{"compound": "O vacancy filled by one H in amorphous Ga-Sn-Zn oxide, Ga:Sn:Zn atomic ratio 1:2:4", "system": "defect charge -1, H bridging Ga and Zn at 1.60 and 1.76 Å respectively, H to nearest O 2.56 Å", "method": "r²SCAN", "remark": "a learned potential made the glass; this method's wavenumbers just missed their lab check", "highest H vibrational frequency in the harmonic approximation [cm-1]": 1836, "QTAIM charge of H [e]": -0.45}